Calculated properties

LDA predicts that InScLuN3 (space group No. 44) has a calculated minimum direct band gap of 1.429 eV.

AM05 predicts that c-hafnium oxide has an incompressibility of 262 GPa. Experimentally, HfO2 (PbCl2 type, Pnma) has a bulk modulus of 340 GPa.

GGA-PBEsol predicts that Fe2BaS4 (space group No. 182) (+2% uniaxial deformation along [11-20], cell otherwise fixed) has a net spin moment of 0.00 Bohr magnetons per atom.

r²SCAN gives ordered GeS0.25Se1.75 (space group No. 5) (+1.5% (010) biaxial strain, out-of-plane dimension fixed) an avg. NN distance r_NN of 2.343 Å, a shortest S nearest-neighbour distance of 2.251 Å and a maximum first-shell bond length around sulfur of 2.251 Å.

PET-OMat-S (machine-learned potential) gives ordered Mg0.625Hg0.375S0.5Se0.5 (space group No. 160) a Hill-averaged shear modulus G_H of 15.72 GPa, a polycrystalline Young's modulus (Hill) of 42.46 GPa, a second-order elastic constant C11 of 72.66 GPa, a second-order elastic constant C12 of 36.31 GPa, a second-order elastic constant C13 of 32.35 GPa and a second-order elastic constant C33 of 79.25 GPa.

revPBE gives Pb2Ni (space group No. 58) a density of electronic states g(E) within roughly 0.2 eV on either side of the Fermi level of 0.642 states/eV per atom.

LDA predicts that NdZnSbO (space group P4/nmm) (-1.5% biaxial strain in the (001) plane) has a cell volume per atom of 18.9 Å^3/atom.

GGA-PBEsol gives rock-salt RbBr (space group Fm-3m) (-1% uniaxial strain along [001]) a hole effective mass m_h* harmonically averaged over directions of 1.336 m₀, a strain energy per atom of 0.440 meV atom⁻¹ and a uniaxial stress σ (positive in tension) of -0.347 GPa.